vdW-DF3-opt1 run on Mg2ScAg (F-43m) finished: density of states within about 0.2 eV of the Fermi level = 0.613 states/eV per atom, mean Fermi velocity = 3.988 10⁵ m/s
PBEsol+SOC run on Ta2Ti3C2N3 (P-6m2) finished: density of states within about 0.2 eV of the Fermi level = 0.753 states/eV per atom, largest spin moment on one atom = 0.242 μB, largest orbital moment on one atom, in size = 0.006 μB
DFT (PBEsol) run on HfTiN2 (No. 164) finished: density of states within about 0.2 eV of the Fermi level = 0.322 states/eV per atom, shear modulus (Hill average) = 155.4 GPa, Young's modulus (Hill average) = 393.3 GPa, elastic constant C11 = 543.4 GPa, elastic constant C12 = 152.4 GPa, elastic constant C13 = 129.5 GPa
optB86b-vdW run on SrCaBr2 (No. 166), -1.5% uniaxial strain along [1-100] finished: density of states within about 0.2 eV of the Fermi level = 0.603 states/eV per atom, mean Fermi velocity = 3.322 10⁵ m/s
r2SCAN meta-GGA run on MoNiGe2 (No. 99) finished: density of states within about 0.2 eV of the Fermi level = 0.665 states/eV per atom, mean Fermi velocity = 3.557 10⁵ m/s, Drude plasma energy (mean over directions) = 4.388 eV, Drude plasma energy (in the basal plane) = 5.155 eV, Drude plasma energy (along c) = 2.146 eV, resistivity times mean free path, ρλ (mean over directions) = 10.80 10⁻¹⁶ Ω m²
r2SCAN meta-GGA run on Ir3Cu (Pmmm) finished: density of states within about 0.2 eV of the Fermi level = 0.883 states/eV per atom, mean Fermi velocity = 4.110 10⁵ m/s, Drude plasma energy (mean over directions) = 6.322 eV, resistivity times mean free path, ρλ (mean over directions) = 6.737 10⁻¹⁶ Ω m²
WC run on AgCu4Al3 (No. 156) finished: density of states within about 0.2 eV of the Fermi level = 0.312 states/eV per atom
r2SCAN meta-GGA run on Ti2Ag4Ni2B (No. 139) finished: density of states within about 0.2 eV of the Fermi level = 0.778 states/eV per atom, spin polarisation near the Fermi level = 50.43 %, largest spin moment on one atom = 1.479 μB
r2SCAN meta-GGA run on TaNi4 (No. 87) finished: density of states within about 0.2 eV of the Fermi level = 1.159 states/eV per atom
r²SCAN+SOC run on CaCu (Cmcm) finished: density of states within about 0.2 eV of the Fermi level = 0.518 states/eV per atom, mean Fermi velocity = 5.770 10⁵ m/s
optB88-vdW run on Ca3MgN (Pm-3m) finished: density of states within about 0.2 eV of the Fermi level = 0.710 states/eV per atom
DFT (PBEsol) run on Rb2SrIn (No. 123), on the lattice of Ba2SrIn (remark: doubtful) finished: density of states within about 0.2 eV of the Fermi level = 1.034 states/eV per atom, mean Fermi velocity = 2.787 10⁵ m/s